Computed values

scandium indium aluminum nitride ScInAlN3 [No. 156] / PBEsol0 / calculated band-gap energy 3.63 eV